DFT results

Formula  Symmetry  Theory  Cell volume per atom [Å³/atom]
scandium silver tin sulfide (ScAgSnS4)  Imma, orthorhombic  SOGGA11  23.5
AgSn4 intermetallic  Ccce, orthorhombic  GGA-PBEsol  25.0
lithium barium arsenide (Li2BaAs2)  I4/mmm, tetragonal  GGA-PBEsol  21.3
beryllium copper sulfide (BeCuS2)  P-4m2, tetragonal  GGA-PBEsol  15.4